[r2SCAN+U] ZnNiAs2O7 in P2_1/c: mean Bader charge (Zn) = 1.46 e, mean Bader charge (Ni) = 1.42 e, mean Bader charge (As) = 2.87 e, mean Bader charge (O) = -1.23 e
[r²SCAN] ordered Hf0.75Ti0.25Sb0.5As0.5 in P3m1: mean Bader charge (Hf) = 1.59 e, mean Bader charge (Ti) = 1.37 e, mean Bader charge (Sb) = -1.29 e, mean Bader charge (As) = -1.78 e
[r²SCAN] Pt12Cu3Al in P4/mmm: mean Bader charge (Pt) = -0.31 e, mean Bader charge (Cu) = 0.51 e, mean Bader charge (Al) = 2.23 e
[r²SCAN] Pu4Sn3O4 in I4/mmm: mean Bader charge (Pu) = 1.86 e, mean Bader charge (Sn) = -0.72 e, mean Bader charge (O) = -1.31 e
[r2SCAN+rVV10] C10H20CuN2O6 in P2_1/c: mean Bader charge (N) = -1.13 e, mean Bader charge (H) = 0.17 e, mean Bader charge (Cu) = 1.17 e, mean Bader charge (C) = 0.51 e, mean Bader charge (O) = -1.24 e
[r2SCAN+rVV10] Sr2Rh3CuBi4 in P-4m2: mean Bader charge (Sr) = 1.41 e, mean Bader charge (Rh) = -0.80 e, mean Bader charge (Cu) = -0.13 e, mean Bader charge (Bi) = -0.08 e
[r²SCAN] MgZrZn in P4mm: mean Bader charge (Mg) = 0.90 e, mean Bader charge (Zr) = 0.47 e, mean Bader charge (Zn) = -1.37 e
[r²SCAN] Zr6CuO in P-1: mean Bader charge (Zr) = 0.51 e, mean Bader charge (Cu) = -1.57 e, mean Bader charge (O) = -1.49 e